Task: estimate the r2SCAN+rVV10 result for the etch step (*Ge)SiF3 + HF(g) → *GeH + SiF4(g) (HF breaking the last Si-Ge back bond) on Ge(111), with one H on each top Ge atom (1.25 nm² cell).
Answer: interatomic distance between the newly bonded Ge and H atoms in the product 1.54 angstrom